First-principles data

crystal, space group, case, method, remark, result
ZnBi2O6, "P-31m, No. 162", "neutral Zn-on-Bi antisite defect, 27-atom supercell, referenced to the pure elements", HSE, doubtful: it includes the strain energy of another functional's geometry, formation enthalpy 5.5 eV
Sr4CaTe5, "I4/mmm, No. 139", -, N12, doubtful: it includes the strain energy of another functional's geometry, E_form -1.5 eV/atom
TaIrCo, P63/mmc, "(10-10) surface, 14.6 Å film", HSE, -, electronic DOS in a window of about ±0.2 eV centered on the Fermi energy 0.398 states/eV per atom
SrMnAsO6, P312, "neutral O vacancy, 27-atom cell", OFR2, -, electronic DOS in a window of about ±0.4 eV centered on the Fermi energy 0.074 states/eV per atom; spin polarization near the Fermi level 98.70 %; net spin magnetization integrated over the cell 8 μ_B; largest on-site spin moment 2.663 μ_B
TiVGe, Pnma, "(001) surface, 16.0 Å film", r²SCAN, -, specific surface energy 2.5 J/m²
β-TiCu4, -, "(1 0 0) surface, t_film = 8.9 Å", r²SCAN, -, specific surface energy 1.9 J/m²
famatinite-type Cu3AsSe4, -, "vanadium dopant on a Cu site (site 2 of 2), 16.7% V-doped", GGA-PBEsol, "doubtful: the average over energy may be far from the value at the Fermi level itself, and can even change the other way", electronic DOS in a window of about ±0.4 eV centered on the Fermi energy 0.368 states/eV per atom
CrB-type YSi, -, "(0 0 1) surface, t_film = 5.7 Å", v2-sregTM, -, vacuum work function 3.2 eV
InGa5N5Sb, "P3m1, No. 156", "C dopant on a N site (site 3 of 5), 1 out of 15", HSE, -, electronic DOS in a window of about ±0.4 eV centered on the Fermi energy 0.102 states/eV per atom
BaCdO2, "Pnma, No. 62", "(0 0 1) surface, t_film = 6.0 Å", HSE, -, ionization potential 5.9 eV
Sc2SbTe, "R3m, No. 160", "neutral Sc vacancy (site 1 of 2), 28-atom supercell, referenced to the pure elements", SevenNet-0 (machine-learned potential), -, formation enthalpy 1.5 eV
CrAs2, Cmc21, "(010) surface, 17.0 Å film", r²SCAN, -, specific surface energy 0.9 J/m²